DFT results

crystal; space group; system; method; remark; result
amorphous SiO2 with 4.1 OH per nm²; -; "band of the symmetric Si-O stretch of OH bonded to Si (mixed with the Si-O stretch of OH bonded to Si; one mode per cell), 1.5 nm² cell"; HSE06-D3(BJ); "such values missed their lab check in r2SCAN+rVV10; one small patch, and a learned potential made the glass"; harmonic frequency ω 911 cm^-1
cubic In2O3; -; Cr substituting for In, charge +2, spin 1/2, on the In site with 6 O at a mean 2.19 Å, about C2 symmetry, nucleus: Cr with 6 O at 1.73 to 2.24 Å, part of the defect and with the most spin; HSE; "transition-metal guests' couplings missed their lab check; the orbital term is left out, and may be large"; "isotropic component of the chromium-53 hyperfine tensor 29.0 MHz; ⁵³Cr dipolar hyperfine coupling A_dip (A∥ = A_iso + 2A_dip) 26.1 MHz"
amorphous indium-gallium oxide (3:1 In:Ga); -; "In atom (with a share of the trapped electrons; neighbours O at 2.13, 2.16, 2.22 and 2.23 Å; nearest metal Ga at 2.68 Å; 1.6 Å from the defect) at an O vacancy (charge 0; the missing O was bonded to 2 In and 1 Ga; nearest metals In at 1.6 Å, Ga at 1.6 Å, In at 2.3 Å, In at 3.2 Å and Ga at 3.5 Å)"; HSE06 on r2SCAN geometries; "such values missed their lab check, which had only other elements; a learned potential made the glass"; "¹¹⁵In NMR quadrupolar coupling parameter C_Q -156 MHz; electric-field-gradient (EFG) asymmetry η 0.71"
bare Pt(111) slab; -; "C atom (bonded to 3 H and C; one of 2 alike) of intact adsorbed iPrOH, surface coverage 0.94 nm⁻²"; r2SCAN ΔSCF on r2SCAN+rVV10 geometries; not checked against measurements; "core-level C 1s binding-energy shift (relative to C bonded to 3 H and C in gaseous iPrOH, a mean over 2 such atoms, after adding the adsorbate-free surface's work function) -0.79 eV; initial-state part of the C 1s shift (relative to C bonded to 3 H and C in gaseous iPrOH, a mean over 2 such atoms, after adding the adsorbate-free surface's work function) 1.23 eV; final-state (screening) part of the C 1s shift (relative to C bonded to 3 H and C in gaseous iPrOH, a mean over 2 such atoms, after adding the adsorbate-free surface's work function) -2.02 eV"
N diffusion along the Σ19 (116)[1-10] symmetric tilt grain boundary in bcc Mo; -; -; r²SCAN; this method missed its lab check; "Em(N_i) along [1-10] 0.79 eV; Em(N_i) along [33-1] 2.50 eV"
amorphous In-Ga-Zn oxide (In:Ga:Zn = 5:1:3); -; "In atom (neighbours O at 2.07, 2.09, 2.11, 2.20 and 2.23 Å; nearest metal In at 3.21 Å; 5.32 Å from the defect) at an O vacancy holding one H (charge 0; as H on metal; the missing O was bonded to 2 In and 2 Zn; nearest metals Zn at 2.0 Å, In at 2.1 Å, In at 2.1 Å, Zn at 3.2 Å and Zn at 3.5 Å)"; HSE06 on r2SCAN geometries; "a learned potential made the glass; it may ionize in a larger cell; this form is never the stable one in HSE06"; "site-projected s spin magnetisation (PAW sphere) 0.003 electrons; p spin population ρp inside the atom's PAW sphere 0.001 electrons; l = 2 spin population in the atom's PAW augmentation sphere 0.001 electrons"
Ge(110) with a full top-site H termination (one H per top Ge atom) after adsorbing 1.5 H per nm²; -; reaction H(g) → H(surface), periodic surface cell, 1.36 nm² in area; HSE06//r2SCAN+rVV10; "r2SCAN+rVV10 missed its lab check on metals; a rebuilt layer, which a real surface needn't reach"; mean reaction energy between zero coverage and this coverage -1.96 eV
ZrSiO4; I41/amd; Al on Si's site, charge 0, spin 1/2, about Cs symmetry, nucleus: Al with 4 O at 1.70 to 1.82 Å, part of the defect, 1.82 Å from the atom with the most spin; HSE; "a lower, rearranged state exists; the sign means little, as η is near 1"; "²⁷Al quadrupolar coupling constant 13.5 MHz; EFG asymmetry (Vxx − Vyy)/Vzz 0.95"
am-Ga2O3; -; "O atom (bonded to 3 Ga; 3.81 Å from the defect) at interstitial H (charge -1; as a hydroxyl; nearest metals Ga at 2.4 Å, Ga at 2.5 Å, Ga at 2.7 Å, Ga at 2.7 Å and Ga at 2.8 Å)"; r²SCAN; "such values missed their lab check; a learned potential made the glass; metals trap two of the electrons"; "¹⁷O quadrupole coupling constant (C_Q) 4.85 MHz; electric-field-gradient (EFG) asymmetry η 0.16"
polar orthorhombic HfO2; Pca2_1; complex of C substituting for O and Zr substituting for Hf, charge +1, spin 1/2, on the O site with 4 Hf at a mean 2.18 Å, about C1 symmetry, nucleus: O with 3 Hf at 2.04 to 2.15 Å, 2.72 Å from the atom with the most spin; r2SCAN on HSE06 geometries; the electron may be partly the host's own; "CQ(¹⁷O) 1.50 MHz; N↑ − N↓ in the atom's Voronoi cell 0.037 electrons"
vacant O site near the junction of HfSiO4 with the (001) surface of Si; -; lower Si(001)/HfSiO4 interface (no. 2), 1.2 Å into the amorphous HfSiO4, site bonded to 1 Hf + 1 Si; TASK; "one site in one model; shallow levels aren't counted"; charge state stable for all Fermi levels in the Si band gap 0.00 e
β-phase Si3N4(0001) at coverages of 6.0 NH2 nm⁻² and 6.0 NH nm⁻²; -; "reaction Al-N-H* + SiH2I2 → Al-N-SiH2I* + HI (next cycle's ligand exchange; following N-H* + AlMe3 → N-AlMe2* + CH4 and then N-AlMe2* + NH3 → N-AlMe(NH2)* + CH4 and then N-AlMe(NH2)* + NH3 → N-Al(NH2)2* + CH4; the grafted Al is bonded to one N and two NH2 of the surface), simulation box cross-sectional area: 1.50 nm2"; r2SCAN+rVV10; -; "energy of the slab's highest occupied state with respect to vacuum prior to reaction -4.43 eV; lowest unoccupied energy level of the starting slab with respect to vacuum -0.80 eV; vacuum-aligned highest occupied eigenvalue of the slab in the final state without any gas-phase product -5.07 eV; lowest unoccupied energy level of the product slab with respect to vacuum, without any gaseous by-product -1.17 eV"
otherwise clean Si(001)-2×1; -; "reaction SiHCl2* → SiHCl* + Cl* (decomposition of an adsorbed fragment; the group's Cl moves to a surface Si atom that is bonded to its site, and its Si atom bonds to a surface Si atom that is bonded to its site) at neighbouring atoms of two dimers in one row (Si-SiHCl2 and Si-H), 2.36 nm² cell"; transition-state theory on RPBE//r2SCAN+rVV10; "r2SCAN+rVV10 missed its lab check on barriers; the reference surface isn't in its lowest form; the reference surface relaxed to a lower form"; "log10 k (k in s⁻¹) at 400 °C 6.7; log10 k (k in s⁻¹) at 600 °C 8.1; log10 k (k in s⁻¹) at 800 °C 9.0; log10 k (k in s⁻¹) at 1000 °C 9.6"
OH-terminated amorphous Ta2O5 (4.7 OH/nm²); -; "reaction O-H* + O-AlEt2* → (O)2AlEt* + C2H6 (later ligand exchange; following O-H* + AlEt3 → O-AlEt2* + C2H6; the grafted Al is bonded to one O and one OH of the surface), slab model with a 1.27 nm² lateral cell"; r2SCAN+rVV10; "not checked against measurements; one patch of a glass that a learned potential made"; "overall reaction energy, products separated -0.33 eV; reaction energy including product desorption, at the best site found -0.81 eV; energy of reaction to the adsorbed products (desorption not included) -0.66 eV; desorption energy of the volatile product 0.33 eV"
α-Al2O3; -; complex of C substituting for Al and F substituting for O, charge +1, spin 1/2, about C1 symmetry, nucleus: O with 1 C at 1.40 Å and 3 Al at 1.98 to 2.19 Å, 1.4 Å from the atom with the most spin; HSE; -; p contribution to the site's PAW-sphere spin magnetisation 0.039 electrons
hydroxylated m-ZrO2(-111) at a bridging OH coverage of 4.5 nm⁻²; -; "surface Zr atom (bonded to 6 O; 1.8 Å below the adsorbate-free surface's top heavy atom) beside intact adsorbed Ti(NMe2)4, surface coverage 0.75 nm⁻²"; HSE06 ΔSCF on r2SCAN+rVV10 geometries; "its lab check passed, but had no case like this; its calibration, in a metal, may not carry over; a bond of the surface opens; less sure for a transition metal in a compound"; Zr 3d5/2 binding energy (referenced to the vacuum level of the adsorbate-free surface, calibrated to one measured line) 186.29 eV
bond cleavage in adsorbed AlH(N(CH3)3) yielding the adsorbates AlH and N(CH3)3 on aluminum-terminated NiAl(100); -; -; harmonic transition-state theory on r2SCAN+rVV10//rev-vdW-DF2; "the same calculation in rev-vdW-DF2 missed its lab check on barriers; only an estimate, as no saddle converged"; "log10 kf(200 °C) in s⁻¹ 2.6; log10 kf(300 °C) in s⁻¹ 4.5; log10 kf(400 °C) in s⁻¹ 5.9; log10 kb (s⁻¹ per site, unit coverages) at 300 °C 5.0"
layered hexagonal phase of ZnO with titanium on 4.17% of the cation sites and a compensating cation-vacancy concentration of 4.17% of those sites, constrained to stay flat; -; zero pressure, one Zn44Ti2O48 SQS; HSE06 on r2SCAN+rVV10 geometries; not checked against measurements; "VBO vs. wurtzite phase, anion-site alignment -0.27 eV; conduction-band offset relative to the wurtzite phase, aligned at the anions 0.05 eV"
amorphous In-Ga-Zn oxide (In:Ga:Zn = 3:2:1); -; "Ga atom (bonded to 4 O; to 5 O without the defect; 2.57 Å from the defect) at an O vacancy (charge 0; the missing O was bonded to 1 In and 2 Ga; nearest metals In at 1.7 Å, Ga at 1.8 Å, Ga at 2.6 Å, Ga at 3.1 Å and In at 3.8 Å)"; HSE06 on r2SCAN geometries; "such values missed their lab check; a learned potential made the glass"; ⁷¹Ga quadrupole coupling constant (C_Q) 29.7 MHz
N2OSi2; -; recoil event initiated on the silicon sublattice, sinoite-type, a > b > c, 3 N + 1 O coordinated site, 200 atoms, T = 0 K, PKA direction [-0.25 0.69 1], 46° off the closest bond, passing 0.5 Å from the O atom 3.3 Å ahead, one run with a 46.9 eV recoil; r2SCAN molecular dynamics; -; "excess potential energy over the defect-free crystal at t = 3.77 fs 6.24 eV; excess potential energy over the defect-free crystal at t = 5.06 fs 8.68 eV; excess potential energy over the defect-free crystal at t = 7.79 fs 11.68 eV; excess potential energy over the defect-free crystal at t = 10.75 fs 16.69 eV; excess potential energy over the defect-free crystal at t = 16.8 fs 22.89 eV; excess potential energy over the defect-free crystal at t = 25.04 fs 22.46 eV"
NH2/H-terminated AlN(10-10) (one NH2 on each top-layer Al, one H on each top-layer N); -; "N atom (in H7N3Ta; bonded to 3 H and Ta) of the adsorbed product of the step N-H* + N-Ta(NH2)4* → (N)2Ta(NH2)3* + NH3 (earlier: TaCl5 binds at N-H and loses Cl as HCl, then NH3 replaces the grafted group's Cl with NH2, releasing HCl (four times)), surface coverage 1.08 nm⁻²"; HSE06 ΔSCF on r2SCAN+rVV10 geometries; "its lab check passed, but had no case like this; one NH2 had gained or lost an atom beforehand, which the equation doesn't show; the product may have lower forms"; "N 1s binding energy (referenced to the vacuum level of the adsorbate-free surface, calibrated to one measured line) 405.52 eV; XPS chemical shift of N 1s from the substrate component 4.58 eV"
the reactant complex of the gas-phase abstraction Nb(CH3)3Cl2 + CH3 → Nb(CH3)3Cl + CH3Cl; -; doublet; ωB97X-D3(BJ); -; "Nb-Cl bond length (bond that breaks during the reaction) 2.32 Å; Nb-Cl Mayer bond order (bond broken by the reaction) 1.13; distance between the C and Cl atoms that become bonded in the reaction 3.61 Å; C-Cl MBO (bond formed on reaction) 0.00"
SnO2 in non-crystalline form; -; one Ne atom, at one cell's bottleneck, in a ring of 5 Sn and 5 O atoms, centred 1.64 Å from the nearest atom of the undisturbed glass, closest contact Ne to O 2.19 Å; r2SCAN+rVV10; "not checked against measurements; a learned potential made the glass"; "permeation barrier (highest point on the lowest-barrier path through the glass, relative to the free gas) 2.71 eV; overall diffusion barrier along the optimal minimum-energy path (MEP) through the glass, referenced to the lowest-energy site 2.23 eV; ZPE correction to the activation energy of permeation 0.05 eV"
near-interface H interstitial at SiO2 on GaN(1-100); -; 5.3 Å into GaN from interface 1, bonded to 1 N in charge state +1 and to 3 Ga in charge state -1; TASK; "one site in one model; its depth differs with its charge; the same calculation in HSE06 missed its lab check"; energy of the +1/-1 transition level relative to the valence-band edge of GaN 2.34 eV
Si42C10O64 model of amorphous silicon oxycarbide containing 9 at.% carbon and no hydrogen; -; reaction Si-O + HBr → Si-Br + H-O of one molecule with one Si-O bond, Si–O site (1.67 Å, chosen for a low product energy), reactant complex: attacked Si bonded to 4 O, leaving O to 2 Si, angle 133° relative to the bond; r2SCAN+rVV10; the glass is a bond-switching model; "interatomic distance from the attacked Si center to the leaving-group O 1.66 Å; separation between the Si under attack and the incoming molecule's Br 5.82 Å; Br(molecule)–H(transferred) distance 1.46 Å; leaving O–transferred H separation 4.92 Å"
bare, unpassivated (111) Cu2O; -; "C atom (in C5H8N2; bonded to 2 N, and to O of the surface) of reacted 1,3-dimethylimidazol-2-ylidene (turned into C5H8N2O (with O from the slab, with no bond to the surface)), surface coverage 0.81 nm⁻²"; r2SCAN ΔSCF on r2SCAN+rVV10 geometries; "not checked against measurements; another termination may be more stable; the surface is metastable, as it has a lower form; includes a rearrangement of the slab; other products may be lower"; initial-state part of the C 1s shift (relative to C bonded to 2 N in gaseous IMe) 4.92 eV
gas-phase ligand-exchange reaction RhH2Cl + AlH3 → RhH3 + AlH2Cl; -; -; ωB97X-D3(BJ); -; "length of the new rhodium–hydrogen bond in the first reaction product 1.51 Å; Mayer bond order of the first product's new rhodium–hydrogen bond 0.96; Hirshfeld charge of Rh in the first product 0.23 e; d(Al–Cl) of the new bond in the second product 2.10 Å; Mayer bond order of the second product's new aluminum–chlorine bond 1.18; Hirshfeld charge on Al in the second product 0.52 e"
SiC; P63mc; Fe on Si's site at the C core of the basal 30° Shockley partial, 4H polytype, Burgers vector 1/3⟨1-100⟩, line along ⟨11-20⟩, glide plane (0001), core structure: glide set, with its core atoms paired along the line, one defect per 12.3 Å of line; r²SCAN; an electronic state is unsure; "nearest-neighbor distance of Fe at the dislocation core, charge state -1 2.01 Å; Löwdin atomic charge of Fe at the dislocation core (defect charge state -1) 1.10 e; Hirshfeld μ(Fe), core site, charge state -1 2.71 Bohr magnetons; distance from the dislocation core center to the most stable site, q = -1 1.5 Å; excess Voronoi volume of its most stable site in the clean dislocation core, for charge state -1 11.6 %"
adsorbate-free Ru(0001) surface; -; ordered monolayer of the carboxylic acid C8H8O2 (R-COOH → RCOO* + ½ H2, R = benzyl), grafting density 3.97 molecules/nm², 2 per simulation cell; optB88-vdW on rev-vdW-DF2 geometries; "not checked against measurements; noisy by about 0.05 eV"; bare-surface work function Φ0 5.32 eV
the reaction Ni(acac)2* → Ni(acac)* + acac* on Ni/Si-terminated NiSi(111) precovered with 2.6 Si per nm²; -; 1.54 nm² cell, acac: acetylacetonate; harmonic transition-state theory on optB88-vdW//rev-vdW-DF2; "the same calculation in rev-vdW-DF2 missed its lab check on clean surfaces' barriers; DFT didn't follow the whole path; may be too fast, as any rise to the separated fragments isn't counted"; "log10 kf(200 °C) in s⁻¹ 11.9; log10 kf(300 °C) in s⁻¹ 12.0; log10 kf(400 °C) in s⁻¹ 12.1; log₁₀ of the surface reaction probability per collision from the gas phase at 300 °C 0.0"
decomposition SiH3CH3* → CH3* + SiH3* at 0.6 iPr-dad nm⁻² precoverage on Co/Si-terminated CoSi(100); -; 1.56 nm² cell, iPr-dad: 1,4-diisopropyl-1,4-diazabutadiene; harmonic transition-state theory on r2SCAN+rVV10//rev-vdW-DF2; "the same calculation in rev-vdW-DF2 missed its lab check on clean surfaces' barriers; the barrier may be too high, as the path starts above the reactants' lowest state; the slab's lower magnetic state isn't used"; log10(sr) at 300 °C, with sr the reactive sticking coefficient without blocking by the layer -3.7
CN4Si2; Aea2; La substituting for Si; DD-RSH-CAM; this charge state isn't settled; "nearest-neighbor La-N distance (charge state +3) 2.30 Å; lanthanum displacement from the lattice site in the +3 charge state 2.39 Å; nearest-neighbor La-N distance (charge state +1) 2.28 Å; lanthanum displacement from the lattice site in the +1 charge state 1.49 Å; nearest-neighbor La-N distance (charge state 0) 2.29 Å; lanthanum displacement from the lattice site in the 0 charge state 1.26 Å"